Computed values

Compound; Space group; Theory; Intensity reflection coefficient at 450 nm [%]; Intensity reflection coefficient at 550 nm [%]; Intensity reflection coefficient at 633 nm [%]; Intensity reflection coefficient at 650 nm [%]
GaMgBa3; No. 63; r2SCAN+rVV10; 54; 61; 55; 58
CuYCa2; No. 99; r2SCAN; 50; 61; 67; 67
Ag6CaGe2; No. 123; r2SCAN; 58; 61; 61; 62
In4Rh2Sc3; No. 174; r2SCAN; 49; 51; 51; 52